First-principles data

chalcopyrite silver indium telluride, pressure: 0.5 GPa by HSE06 → volume change -1.209 %
Ba$_{2}$CoAgC (P4/mmm, #123), pressure: 3 GPa by r²SCAN → volume change -5.092 %
delta′-NbN (P63/mmc), at 2.5 GPa by r²SCAN → volume change -0.740 %
In$_{4}$PAsSb$_{2}$ (R3m, #160), pressure: 0.5 GPa by r²SCAN → volume change -0.955 %
AgSbF$_{6}$ (silver hexafluoroantimonate(V)) (R$\bar{3}$, #148), pressure: 3 GPa by GGA-PBEsol → volume change -19.95 %
chalcopyrite zinc silicon arsenide, pressure: 2 GPa by r²SCAN → volume change -2.425 %
Hf$_{2}$MoIn (P4/mmm, #123), pressure: 2 GPa by r²SCAN → volume change -1.480 %
KBiSe$_{2}$ (R3m, #160), pressure: 1.5 GPa by r²SCAN → volume change -3.785 %
SnGe (P-3m1), at 2 GPa by r²SCAN → volume change -3.644 %
Pb$_{2}$CdI$_{6}$ (P$\bar{3}$1m, #162), pressure: 6 GPa by HSE06+D3 → volume change -21.49 %
TiHfSSe$_{3}$ (P3m1, #156), pressure: 1.5 GPa by r2SCAN+rVV10 → volume change -4.008 %
Ge$_{3}$Si (P$\bar{4}$m2, #115), pressure: 6 GPa by GGA-PBEsol → volume change -6.554 %
ZnAlBO$_{4}$ (I$\bar{4}$, #82), pressure: 8 GPa by r²SCAN → volume change -4.530 %
BaPt$_{2}$Zn$_{2}$ (I4/mmm, #139), pressure: 3 GPa by r²SCAN → volume change -3.053 %
AlBN2 (P-4m2), at 10 GPa by r²SCAN → volume change -3.349 %
ScBiSbInO$_{6}$ (R3, #146), pressure: 2 GPa by r²SCAN → volume change -4.114 %
BaZnO$_{2}$ (barium zincate) (R$\bar{3}$m, #166), pressure: 3 GPa by GGA-PBEsol → volume change -5.130 %
InAl3P2As2 (R3m), at 4 GPa by r²SCAN → volume change -4.589 %
InGa$_{3}$Te$_{3}$S (P3m1, #156), pressure: 2 GPa by r2SCAN+D3(BJ) → volume change -6.055 %
VSe$_{2}$ (vanadium diselenide) (R3m, #160), pressure: 4 GPa by r2SCAN+D3(BJ) → volume change -7.959 %
Al2PSb (R3m), at 2 GPa by r²SCAN → volume change -2.725 %
GdSnN (P4/nmm, #129), pressure: 1 GPa by GGA-PBEsol → volume change -1.999 %
FeRh$_{2}$In (P4/mmm, #123), pressure: 3 GPa by r²SCAN → volume change -1.556 %
Si$_{5}$GeSn$_{4}$ (I$\bar{4}$m2, #119), pressure: 8 GPa by HSE06 → volume change -9.074 %
Ga$_{2}$AlP$_{3}$ (I$\bar{4}$m2, #119), pressure: 4.5 GPa by r²SCAN → volume change -4.466 %
LaCuS$_{2}$ (P3m1, #156), pressure: 1 GPa by r²SCAN → volume change -1.427 %
Zr$_{2}$SnS$_{5}$Se (P3m1, #156), pressure: 2 GPa by r2SCAN+D3(BJ) → volume change -5.244 %
Cd3ZnS2Te2 (P3m1), at 4.5 GPa by HSE06 → volume change -7.389 %
3R-tantalum diselenide (R3m, #160), pressure: 6 GPa by r2SCAN+D3(BJ) → volume change -9.549 %
K2PbGeBr6 (R3), at 3 GPa by HSE06 → volume change -15.36 %
Nb$_{2}$Ni$_{3}$Co (R$\bar{3}$m, #166), pressure: 5 GPa by GGA-PBEsol → volume change -1.963 %
SnSi3 (P-4m2), at 1 GPa by r²SCAN → volume change -1.232 %